DFT results

Task: estimate the r²SCAN+rVV10 result for a monoclinic Pt3Si(10-1)/bcc Mo(110) stack.
Answer: ideal work of separation 4.02 J m⁻², d_min (film–substrate) 2.38 angstrom and work function difference (Pt3Si minus Mo) 0.46 eV